{"compound": "YScB4", "space_group": "Pmmm, orthorhombic", "system": "1:1 superlattice", "method": "LDA+SOC", "density of states within about 0.4 eV of the Fermi energy [states/eV per atom]": 0.333}
{"compound": "Pt2GeSi", "space_group": "Pmn21", "method": "PBEsol", "density of states within about 0.4 eV of the Fermi energy [states/eV per atom]": 0.258, "modulus of rigidity (Hill average) [GPa]": 66.70, "VRH-averaged elastic modulus E [GPa]": 178.2, "frequency of the highest optical mode at Γ in the computed cell [cm^-1]": 389.9, "Hill-averaged Poisson ratio": 0.336, "speed of sound (longitudinal, polycrystalline) [km/s]": 4.537}
{"compound": "YSc3Al4Si4", "space_group": "Cm", "method": "r2SCAN+rVV10", "density of states within about 0.4 eV of the Fermi energy [states/eV per atom]": 0.306}
{"compound": "Li", "space_group": "Im-3m", "method": "PBEsol", "density of states within about 0.4 eV of the Fermi energy [states/eV per atom]": 0.486}
{"compound": "ZrSnSe2Te2", "space_group": "C2/m", "method": "HSE06+D3(BJ)", "density of states within about 0.4 eV of the Fermi energy [states/eV per atom]": 0.134}
{"compound": "BaSrMg4Ag6", "space_group": "P6/mmm, hexagonal", "system": "+4.5% equibiaxial strain in (10-10)", "method": "LAK", "density of states within about 0.4 eV of the Fermi energy [states/eV per atom]": 0.440}
{"compound": "V2CP2", "space_group": "C2/m, monoclinic", "method": "HSE06+D3(BJ)", "density of states within about 0.4 eV of the Fermi energy [states/eV per atom]": 0.274, "frequency of the highest optical mode at Γ in the computed cell [cm^-1]": 733.5}
{"compound": "Hf6Nb2VIn3", "space_group": "Cmmm, orthorhombic", "method": "HSE06", "density of states within about 0.4 eV of the Fermi energy [states/eV per atom]": 0.497, "spin polarisation near the Fermi level [%]": 0.61}